DFT results

According to PBEsol (partly with r2SCAN force constants) + T-matrix and Boltzmann transport, a W-for-C substitution in 3C-SiC (q = +4, W relaxed into a vacancy–W_i-like complex, phonon–electron scattering omitted, n_def = 1 × 10^20 cm^-3) (remark: the same calculation in r2SCAN missed its lab check on dopants that give free carriers) has an avg. phonon-defect scattering rate (ΔM only, f = 2 THz) of 4.8 ns⁻¹, an avg. phonon-defect scattering rate (ΔM only, f = 3 THz) of 72 ns⁻¹, an avg. phonon-defect scattering rate (ΔM only, f = 4 THz) of 790 ns⁻¹, an avg. phonon-defect scattering rate (ΔM only, f = 6 THz) of 110 ns⁻¹, an avg. phonon-defect scattering rate (ΔM only, f = 8 THz) of 66 ns⁻¹ and an avg. phonon-defect scattering rate (ΔM only, f = 12 THz) of 94 ns⁻¹.
At the HSE06 (partly with r2SCAN force constants) + T-matrix and Boltzmann transport level, a Na-for-Al substitution in zinc blende AlP (space group F-43m) ([defect] = 1×10²⁰ cm⁻³, q = -2, ignoring scattering from mobile carriers) (remark: the same calculation in r2SCAN missed its lab check on dopants that give free carriers) shows an avg. phonon-defect scattering rate (ΔM only, f = 1 THz) of 0.00074 ns⁻¹, an avg. phonon-defect scattering rate (ΔM only, f = 1.5 THz) of 0.0041 ns⁻¹, an avg. phonon-defect scattering rate (ΔM only, f = 2 THz) of 0.015 ns⁻¹, an avg. phonon-defect scattering rate (ΔM only, f = 3 THz) of 0.13 ns⁻¹, an avg. phonon-defect scattering rate (ΔM only, f = 4 THz) of 0.73 ns⁻¹ and an avg. phonon-defect scattering rate (ΔM only, f = 6 THz) of 1.7 ns⁻¹.
At the r2SCAN + T-matrix and Boltzmann transport level, a Co-for-Ga substitution in beta-Ga2O3 (neutral defects on octahedrally coordinated Ga sites at 1×10²⁰ cm⁻³) (remark: this method missed its lab check) shows an avg. phonon-defect scattering rate (ΔM only, f = 1.5 THz) of 0.010 ns⁻¹, an avg. phonon-defect scattering rate (ΔM only, f = 2 THz) of 0.038 ns⁻¹, an avg. phonon-defect scattering rate (ΔM only, f = 3 THz) of 0.19 ns⁻¹, an avg. phonon-defect scattering rate (ΔM only, f = 4 THz) of 1.5 ns⁻¹ and an avg. phonon-defect scattering rate (ΔM only, f = 6 THz) of 2.7 ns⁻¹.
According to r2SCAN + T-matrix and Boltzmann transport, a N-for-As substitution in cubic AlAs (defect conc. 1E20/cm³, charge 0) (remark: this method missed its lab check) has an avg. phonon-defect scattering rate (ΔM only, f = 0.5 THz) of 0.010 ns⁻¹, an avg. phonon-defect scattering rate (ΔM only, f = 1 THz) of 0.16 ns⁻¹, an avg. phonon-defect scattering rate (ΔM only, f = 1.5 THz) of 0.85 ns⁻¹, an avg. phonon-defect scattering rate (ΔM only, f = 2 THz) of 2.9 ns⁻¹, an avg. phonon-defect scattering rate (ΔM only, f = 3 THz) of 19 ns⁻¹ and an avg. phonon-defect scattering rate (ΔM only, f = 4 THz) of 60 ns⁻¹.
At the HSE06 (partly with r2SCAN force constants) + T-matrix and Boltzmann transport level, P on O's site in wurtzite ZnO (space group P63mc) (neutral, 1 unpaired electron, 1e20 defects/cm³) (remark: the same calculation in r2SCAN missed its lab check; leaves out scattering by the defect's spin or reorientation; the change in the bonds probably reaches beyond the atoms calculated) shows an avg. phonon-defect scattering rate (ΔM only, f = 1.5 THz) of 0.039 ns⁻¹, an avg. phonon-defect scattering rate (ΔM only, f = 2 THz) of 0.12 ns⁻¹, an avg. phonon-defect scattering rate (ΔM only, f = 3 THz) of 1.0 ns⁻¹ and an avg. phonon-defect scattering rate (ΔM only, f = 4 THz) of 0.85 ns⁻¹.
According to r2SCAN + T-matrix and Boltzmann transport, a C-for-O substitution in sapphire (Al2O3) (1 × 10²⁰ cm⁻³ defects in the -1 charge state, 1 unpaired electron each, excluding scattering by free carriers) (remark: this method missed its lab check on dopants that give free carriers; leaves out scattering by the defect's spin or reorientation) has an avg. phonon-defect scattering rate (ΔM only, f = 2 THz) of 0.0015 ns⁻¹, an avg. phonon-defect scattering rate (ΔM only, f = 3 THz) of 0.0073 ns⁻¹, an avg. phonon-defect scattering rate (ΔM only, f = 4 THz) of 0.023 ns⁻¹, an avg. phonon-defect scattering rate (ΔM only, f = 6 THz) of 0.11 ns⁻¹, an avg. phonon-defect scattering rate (ΔM only, f = 8 THz) of 0.27 ns⁻¹ and an avg. phonon-defect scattering rate (ΔM only, f = 12 THz) of 5.4 ns⁻¹.
At the r2SCAN + T-matrix and Boltzmann transport level, a P-for-Al substitution in zinc blende AlSb (defect conc. 1E20/cm³, charge 0) (remark: this method missed its lab check) shows an avg. phonon-defect scattering rate (ΔM only, f = 0.5 THz) of 7.3e-05 ns⁻¹, an avg. phonon-defect scattering rate (ΔM only, f = 1 THz) of 0.0015 ns⁻¹, an avg. phonon-defect scattering rate (ΔM only, f = 1.5 THz) of 0.016 ns⁻¹, an avg. phonon-defect scattering rate (ΔM only, f = 2 THz) of 0.084 ns⁻¹ and an avg. phonon-defect scattering rate (ΔM only, f = 3 THz) of 0.090 ns⁻¹.
At the HSE06 (partly with r2SCAN force constants) + T-matrix and Boltzmann transport level, a Si-for-N substitution in BN (space group F-43m) (1 × 10^20 defects per cm^3, each with charge +2 and 3 unpaired electrons, no phonon scattering by free carriers) (remark: the same calculation in r2SCAN missed its lab check on dopants that give free carriers; leaves out scattering by the defect's spin or reorientation; from a small supercell, whose images affect the defect strongly) shows an avg. phonon-defect scattering rate (ΔM only, f = 3 THz) of 0.028 ns⁻¹, an avg. phonon-defect scattering rate (ΔM only, f = 4 THz) of 0.093 ns⁻¹, an avg. phonon-defect scattering rate (ΔM only, f = 6 THz) of 0.56 ns⁻¹, an avg. phonon-defect scattering rate (ΔM only, f = 8 THz) of 2.3 ns⁻¹, an avg. phonon-defect scattering rate (ΔM only, f = 12 THz) of 26 ns⁻¹ and an avg. phonon-defect scattering rate (ΔM only, f = 16 THz) of 63 ns⁻¹.
At the HSE06 (partly with r2SCAN force constants) + T-matrix and Boltzmann transport level, a Ti-for-Ga substitution in wurtzite GaN (space group P63mc) ([defect] = 1×10²⁰ cm⁻³, q = +1, ignoring scattering from mobile carriers) (remark: the same calculation in r2SCAN missed its lab check on dopants that give free carriers; from a small supercell, whose images affect the defect strongly) shows an avg. phonon-defect scattering rate (ΔM only, f = 1 THz) of 0.0042 ns⁻¹, an avg. phonon-defect scattering rate (ΔM only, f = 1.5 THz) of 0.022 ns⁻¹, an avg. phonon-defect scattering rate (ΔM only, f = 2 THz) of 0.069 ns⁻¹, an avg. phonon-defect scattering rate (ΔM only, f = 3 THz) of 0.38 ns⁻¹, an avg. phonon-defect scattering rate (ΔM only, f = 4 THz) of 1.6 ns⁻¹ and an avg. phonon-defect scattering rate (ΔM only, f = 6 THz) of 14 ns⁻¹.
According to PBEsol (partly with r2SCAN force constants) + T-matrix and Boltzmann transport, Se on O's site in MgO (space group Fm-3m) (neutral, 1e20 defects/cm³) (remark: the same calculation in r2SCAN missed its lab check) has an avg. phonon-defect scattering rate (ΔM only, f = 2 THz) of 0.81 ns⁻¹, an avg. phonon-defect scattering rate (ΔM only, f = 3 THz) of 6.1 ns⁻¹, an avg. phonon-defect scattering rate (ΔM only, f = 4 THz) of 39 ns⁻¹, an avg. phonon-defect scattering rate (ΔM only, f = 6 THz) of 150 ns⁻¹, an avg. phonon-defect scattering rate (ΔM only, f = 8 THz) of 25 ns⁻¹ and an avg. phonon-defect scattering rate (ΔM only, f = 12 THz) of 20 ns⁻¹.
According to PBEsol (partly with r2SCAN force constants) + T-matrix and Boltzmann transport, S on P's site in zinc-blende BP (space group F-43m) (charge +1, no free-carrier scattering, 1e20 defects/cm³) (remark: the same calculation in r2SCAN missed its lab check on dopants that give free carriers) has an avg. phonon-defect scattering rate (ΔM only, f = 1.5 THz) of 4.7e-05 ns⁻¹, an avg. phonon-defect scattering rate (ΔM only, f = 2 THz) of 0.00015 ns⁻¹, an avg. phonon-defect scattering rate (ΔM only, f = 3 THz) of 0.00085 ns⁻¹, an avg. phonon-defect scattering rate (ΔM only, f = 4 THz) of 0.0031 ns⁻¹, an avg. phonon-defect scattering rate (ΔM only, f = 6 THz) of 0.031 ns⁻¹ and an avg. phonon-defect scattering rate (ΔM only, f = 8 THz) of 0.15 ns⁻¹.
At the PBEsol (partly with r2SCAN force constants) + T-matrix and Boltzmann transport level, a Na-for-Ga substitution in 3C-GaP ([defect] = 1×10²⁰ cm⁻³, q = -2, ignoring scattering from mobile carriers) (remark: the same calculation in r2SCAN missed its lab check on dopants that give free carriers) shows an avg. phonon-defect scattering rate (ΔM only, f = 0.5 THz) of 0.0049 ns⁻¹, an avg. phonon-defect scattering rate (ΔM only, f = 1 THz) of 0.083 ns⁻¹, an avg. phonon-defect scattering rate (ΔM only, f = 1.5 THz) of 0.47 ns⁻¹, an avg. phonon-defect scattering rate (ΔM only, f = 2 THz) of 1.9 ns⁻¹ and an avg. phonon-defect scattering rate (ΔM only, f = 3 THz) of 22 ns⁻¹.
At the r2SCAN + T-matrix and Boltzmann transport level, Ru on a lattice site in C (space group Fd-3m) (defect conc. 1E20/cm³, charge 0) (remark: this method missed its lab check) shows an avg. phonon-defect scattering rate (ΔM only, f = 4 THz) of 3.8 ns⁻¹, an avg. phonon-defect scattering rate (ΔM only, f = 6 THz) of 50 ns⁻¹, an avg. phonon-defect scattering rate (ΔM only, f = 8 THz) of 750 ns⁻¹, an avg. phonon-defect scattering rate (ΔM only, f = 12 THz) of 130 ns⁻¹, an avg. phonon-defect scattering rate (ΔM only, f = 16 THz) of 63 ns⁻¹ and an avg. phonon-defect scattering rate (ΔM only, f = 24 THz) of 76 ns⁻¹.
At the r2SCAN + T-matrix and Boltzmann transport level, B on Al's site in wurtzite AlN (space group P63mc) (neutral, 1e20 defects/cm³) (remark: this method missed its lab check) shows an avg. phonon-defect scattering rate (ΔM only, f = 2 THz) of 0.039 ns⁻¹, an avg. phonon-defect scattering rate (ΔM only, f = 3 THz) of 0.19 ns⁻¹, an avg. phonon-defect scattering rate (ΔM only, f = 4 THz) of 0.59 ns⁻¹, an avg. phonon-defect scattering rate (ΔM only, f = 6 THz) of 3.0 ns⁻¹, an avg. phonon-defect scattering rate (ΔM only, f = 8 THz) of 17 ns⁻¹ and an avg. phonon-defect scattering rate (ΔM only, f = 12 THz) of 63 ns⁻¹.
At the r2SCAN + T-matrix and Boltzmann transport level, a Cl-for-As substitution in cubic GaAs ([defect] = 1×10²⁰ cm⁻³, q = +2, ignoring scattering from mobile carriers) (remark: this method missed its lab check on dopants that give free carriers; rough, as a distortion around the defect is nearly unstable) shows an avg. phonon-defect scattering rate (ΔM only, f = 0.5 THz) of 0.0034 ns⁻¹, an avg. phonon-defect scattering rate (ΔM only, f = 1 THz) of 0.060 ns⁻¹, an avg. phonon-defect scattering rate (ΔM only, f = 1.5 THz) of 0.38 ns⁻¹, an avg. phonon-defect scattering rate (ΔM only, f = 2 THz) of 2.2 ns⁻¹, an avg. phonon-defect scattering rate (ΔM only, f = 3 THz) of 8.2 ns⁻¹ and an avg. phonon-defect scattering rate (ΔM only, f = 4 THz) of 2.7 ns⁻¹.
At the r2SCAN + T-matrix and Boltzmann transport level, a W-for-In substitution in zinc blende InP (1 × 10^20 defects per cm^3, each with charge +1 and 2 unpaired electrons, no phonon scattering by free carriers) (remark: this method missed its lab check on dopants that give free carriers; leaves out scattering by the defect's spin or reorientation) shows an avg. phonon-defect scattering rate (ΔM only, f = 0.5 THz) of 0.020 ns⁻¹, an avg. phonon-defect scattering rate (ΔM only, f = 1 THz) of 0.60 ns⁻¹, an avg. phonon-defect scattering rate (ΔM only, f = 1.5 THz) of 15 ns⁻¹, an avg. phonon-defect scattering rate (ΔM only, f = 2 THz) of 21 ns⁻¹ and an avg. phonon-defect scattering rate (ΔM only, f = 3 THz) of 11 ns⁻¹.